Computed values

We ran DFT-HSE06 on TaPd2Cu (P4/mmm, No. 123) (remark: doubtful: it includes the strain energy of another functional's geometry) and found that its ΔE_f is -0.34 eV per atom.

We ran DFT-r2SCAN on GeSn11 (P31m, No. 157) and found that its ΔE_f is 0.02 eV per atom.

When La12Zn3Al (P4/mmm, No. 123) is calculated with r2SCAN+SOC (remark: doubtful: it includes the strain energy of another functional's geometry), the ΔE_f is -0.12 eV per atom.

We ran DFT-r2SCAN on PbCd2SnS4 (Pmmm, No. 47) and found that its ΔE_f is -0.57 eV per atom.

When Ag2MgC2O6 (R-3, No. 148) is calculated with DFT-r2SCAN, the ΔE_f is -1.48 eV per atom.

When TaNbInSi (P-3m1, No. 164) is calculated with DFT-PBEsol, the ΔE_f is -0.01 eV per atom.

When Ba4Ir2AuZn (P-6m2, No. 187) is calculated with SevenNet-0 (machine-learned potential), the ΔE_f is -0.34 eV per atom.

When Zr10NbW (P-1, No. 2) is calculated with DFT-r2SCAN, the ΔE_f is 0.08 eV per atom.

We ran MACE-MPA-0 (machine-learned potential) on Nb4Au (Fmmm, No. 69) and found that its ΔE_f is -0.08 eV per atom.

When Zr2BiAs (R-3m) is calculated with PET-MAD-S 1.6 (machine-learned potential), the ΔE_f is -0.88 eV per atom.

We ran DFT (LDA) on VCr2MgB4 (Pmmm, No. 47) (remark: doubtful: it includes the strain energy of another functional's geometry) and found that its ΔE_f is -0.51 eV per atom.

We ran OFR2 on SrSbAsO6 (P-31m, No. 162) and found that its ΔE_f is -1.86 eV per atom.

When Mo4Ir (I4/m) is calculated with DFT-r2SCAN, the ΔE_f is 0.06 eV per atom.

When ZrPtGe2 (P4/nmm) is calculated with SCAN, the ΔE_f is -0.77 eV per atom.

When LuIrFeB2 (I-4m2, No. 119) is calculated with DFT-HSE06, the ΔE_f is -0.37 eV per atom.

When Ce3GeN (Pm-3m, No. 221) is calculated with DFT-r2SCAN (remark: doubtful), the ΔE_f is -1.06 eV per atom.

We ran MS1 on SrIn (P63/mmc, No. 194) and found that its ΔE_f is -0.36 eV per atom.

When Ga2Al2NP3 (P3m1) is calculated with DFT-r2SCAN, the ΔE_f is -0.56 eV per atom.

We ran HSE06+D3(BJ) on K2PdBr6 (R-3) and found that its ΔE_f is -1.27 eV per atom.

We ran r2SCAN+D3(BJ) on C12H14N4O6Cd (P-1) and found that its ΔE_f is -0.45 eV per atom.

We ran r2SCAN+D3(BJ) on HfTiSe2Te2 (P3m1, No. 156) and found that its ΔE_f is -1.16 eV per atom.

When Pb2Sn2MgSe5 (R3m, No. 160) is calculated with r2SCAN-L (remark: doubtful: it includes the strain energy of another functional's geometry), the ΔE_f is -0.67 eV per atom.

When Y3NiZn2Al3 (P-62m) is calculated with WC (remark: doubtful: it includes the strain energy of another functional's geometry), the ΔE_f is -0.56 eV per atom.

When MgBeHg4S6 (Cm, No. 8) is calculated with DFT-r2SCAN, the ΔE_f is -0.59 eV per atom.

When ScAgSe2 (P3m1, No. 156) is calculated with DFT-PBEsol, the ΔE_f is -1.06 eV per atom.

When Sr2IrInO6 (C2/m, No. 12) is calculated with MACE-MPA-0 (machine-learned potential), the ΔE_f is -1.98 eV per atom.

When ScPd6Sb (P4/mmm, No. 123) is calculated with BLYP (remark: doubtful: it includes the strain energy of another functional's geometry), the ΔE_f is -0.51 eV per atom.

We ran MACE-MPA-0 (machine-learned potential) on CsErO2 (R-3m, No. 166) and found that its ΔE_f is -2.78 eV per atom.

We ran DFT-HSE06 on Au7Ag2 (P-31m, No. 162) and found that its ΔE_f is -0.03 eV per atom.

When Ba3CaRh2O8 (P-3m1, No. 164) is calculated with DFT-r2SCAN, the ΔE_f is -1.99 eV per atom.

When Mg2La3LuO8 (Amm2, No. 38) is calculated with LAK (remark: doubtful: it includes the strain energy of another functional's geometry), the ΔE_f is -3.47 eV per atom.

When Pb7Si2C3 (P3m1, No. 156) is calculated with PET-OMAD-S (machine-learned potential), the ΔE_f is 0.77 eV per atom.